Calculated properties

Formula  System  Functional  Remark  Result
the reaction SiH(CH3)3* → SiH(CH3)2* + CH3* on Ru(0001) precovered with 11.8 Si per nm²  1.02 nm² cell  RPBE//rev-vdW-DF2  the surface itself rearranges; the layer rearranges into a lower form than its reference; the barrier may be too high, as the path starts above the reactants' lowest state; counts from the reactant's rearranged layer; the top may be too high, as its layer is in a higher form than the reactant's; the reactant is unbound in this method, so this means little  energy barrier for the surface reaction from the adsorbed initial state 1.63 eV
SiH3Cl(ads) → SiH3(ads) + Cl(ads) on tetragonal MoSi2(112) (Si termination, Si precoverage 16.9 nm⁻²)  surface cell area 1.24 nm²  r2SCAN+rVV10//rev-vdW-DF2  the same calculation in rev-vdW-DF2 missed its lab check on clean surfaces' barriers; the surface itself rearranges; the layer rearranges into a lower form than its reference; the layer has a lower arrangement that the search missed; counts from the reactant's rearranged layer  energy barrier for the surface reaction from the adsorbed initial state 0.66 eV; reverse barrier referenced to the products adsorbed separately 2.17 eV